Simulation summary

r2SCAN predicts that an O atom (bonded to 2 In, 1 Ga and 1 Zn; 3.61 Å from the defect) at an O vacancy (charge +2; the missing O was bonded to 2 In and 1 Ga; nearest metals In at 2.4 Å, In at 2.5 Å, Ga at 2.9 Å, Ga at 3.0 Å and Zn at 3.1 Å) in a-InGaZnO4 at a low density of 5.53 g/cm³ (remark: not checked against measurements; a learned potential made the glass; without the cell's charged background, about 0.2 eV higher per unit of positive charge; with the core hole its sign may differ) has an O 1s binding energy shift in the initial-state approximation, relative to the O mean in the pristine film of 0.55 eV and a ΔEB(O 1s, initial state) with respect to the same site in the defect-free cell of 0.05 eV.